Calculated properties

r2SCAN+rVV10 gives tetragonal Sn<sub>2</sub>HgMgP<sub>4</sub> in I-4 a total magnetic moment per atom of 0.00 Bohr magnetons per atom.

r2SCAN predicts that cubic Al<sub>4</sub>Na<sub>4</sub>Si<sub>19</sub> in I-43m has a total magnetic moment per atom of 0.00 Bohr magnetons per atom.

r2SCAN predicts that hexagonal SiO<sub>2</sub> in P6<sub>1</sub> has a total magnetic moment per atom of 0.00 Bohr magnetons per atom.

r2SCAN+rVV10 gives tetragonal Zn<sub>2</sub>HgAg<sub>2</sub> in I4mm a total magnetic moment per atom of 0.00 Bohr magnetons per atom.

r2SCAN+rVV10 gives CuCrSe2 in R3m a total magnetic moment per atom of 0.00 Bohr magnetons per atom.

HSE06 predicts that rhombohedral Nb<sub>3</sub>TaMgLi<sub>2</sub>O<sub>8</sub> in R-3m has a total magnetic moment per atom of 0.00 Bohr magnetons per atom.

r2SCAN gives hexagonal Nb<sub>5</sub>PS<sub>4</sub> in P-6m2 a total magnetic moment per atom of 0.00 Bohr magnetons per atom.

HSE06+D3 gives CdZnS2 in Pna21 a total magnetic moment per atom of 0.00 Bohr magnetons per atom.

r2SCAN+rVV10 predicts that hexagonal W<sub>2</sub>Se<sub>3</sub>S in P-6m2 has a total magnetic moment per atom of 0.00 Bohr magnetons per atom.

r2SCAN+rVV10 gives tetragonal Bi<sub>3</sub>Au<sub>3</sub>Sr<sub>4</sub>Ba<sub>2</sub> in I4/mmm a total magnetic moment per atom of 0.00 Bohr magnetons per atom.

r2SCAN gives hexagonal GaZnBa in P6/mmm a total magnetic moment per atom of 0.00 Bohr magnetons per atom.

r2SCAN predicts that orthorhombic Ta<sub>3</sub>SrO<sub>8</sub> in Amm2 has a total magnetic moment per atom of 0.00 Bohr magnetons per atom.